Calculated properties

formula; space group; system; functional; lowest direct QP gap from one-shot GW starting from r2SCAN [eV]; difference between the direct and fundamental band gaps (G0W0 from r2SCAN) [eV]
trigonal Ca₃PdBr₄; P-3m1, trigonal; start: r²SCAN; G₀W₀@r2SCAN; 1.79; 0.00
cubic Ag₃VS₄; P-43m, cubic; start: r²SCAN; G₀W₀@r2SCAN; 2.05; 0.27
rhombohedral cesium hexafluoroarsenate; R-3m, rhombohedral; -; G₀W₀@r2SCAN; 11.24; 0.00
double perovskite cesium sodium yttrium chloride; -; -; G₀W₀@r2SCAN; 8.46; 0.00
rhombohedral KY₅Ag₄O₁₀; R-3m, rhombohedral; -; G₀W₀@r2SCAN; 4.96; 0.45
hexagonal KInTe; P6₃/mmc, hexagonal; start: r²SCAN; G₀W₀@r2SCAN; 1.59; 0.31
monoclinic MgBr₂·9H₂O; C2/c, monoclinic; -; G₀W₀@r2SCAN; 7.90; 0.02
orthorhombic LiGeIrO₄; Imma, orthorhombic; start: r²SCAN; G₀W₀@r2SCAN; 4.09; 0.03